1. V2WNb2 [R-3m, no. 166]: DFT (r2SCAN) volume 15.6 Å³ per atom